Computed values

* Bi4TeSe2 in C2/m: GFN1-xTB (tight binding) enthalpy of mixing ΔH_mix from the R-3m end members Bi4Te3 and Bi4Se3 1.855 meV atom⁻¹